Calculated properties

wolframite-type NbGaO4; HSE06; calculated E_gap: 4.76 eV
alpha-VIr (space group Cmmm), (100) surface, 11.5 Å film; HSE06; calculated E_gap: 0.00 eV